First-principles data

Crystal	Space group	System	Method	Remark	Result
YPdGe<sub>2</sub>(001)	Immm	-	r2SCAN	-	work function Φ 3.64 eV
Dy6Ni16Si7	Fm-3m	interstitial H	r2SCAN	4f moments left out	binding energy E<sub>b</sub> of one inserted H atom 1.38 eV; V(host + one H atom) − V(host) -0.9 Å^3; change in the cell's net magnetic moment due to a single hydrogen interstitial 0.00 μ_B
Rb<sub>2</sub>In<sub>2</sub>HfO<sub>6</sub>	C2/m	-	r2SCAN	-	formation energy -2.28 eV/atom
MgMo<sub>6</sub>S<sub>8</sub>	R-3	-	r2SCAN	-	V/N 18.2 Å³ per atom
Si: silicon with 1 C and 1 P added, and 3 Si removed, in charge state +1, structure f4b2be	-	-	PBEsol	-	E − E<sub>start</sub> -0.19 eV
Sc<sub>4</sub>Sn<sub>3</sub>O<sub>12</sub>	P-1	-	r2SCAN	-	formation energy -2.89 eV/atom
TiC on 1.8 nm HfO2 and 0.7 nm SiO2, oxygen plane with 3 N, contact plane with 4 Ta	-	-	PBEsol	-	separation work 7.33 J/m2
Rh<sub>3</sub>Te	I4/mmm	-	r2SCAN	the magnetic order is undecided	net magnetic moment μ 0.18 μB per atom
Li<sub>6</sub>TlSbO<sub>6</sub>	R-3m	-	r2SCAN	-	ρ<sub>calc</sub> 5.40 g cm⁻³; decomposition energy ΔE<sub>d</sub> (compound minus competing phases) 2 meV/atom; cohesion energy 4.11 eV/atom
UIr<sub>2</sub>Si<sub>2</sub>	P4/nmm	-	r2SCAN	-	ρ<sub>calc</sub> 13.45 g cm⁻³; decomposition energy ΔE<sub>d</sub> (compound minus competing phases) 16 meV/atom; cohesion energy 6.77 eV/atom; electronic density of states at the Fermi level N(E<sub>F</sub>) 0.64 per eV per atom
ZrO2: monoclinic ZrO2 with 2 Al and 1 Cl added, and 2 Zr removed, in charge state −1, structure d420bc	-	-	PBEsol	-	E − E<sub>start</sub> -1.58 eV
Y<sub>2</sub>Fe	I4/mcm	-	PBE	-	ρ<sub>calc</sub> 5.39 g cm⁻³; cohesion energy 4.34 eV/atom; electronic density of states at the Fermi level N(E<sub>F</sub>) 1.32 per eV per atom